First-principles data

Compound	Space group	Functional	E_form [eV/atom]
ordered Fe2Ga0.5Al0.5N	P-6m2, hexagonal	optPBE-vdW	-0.13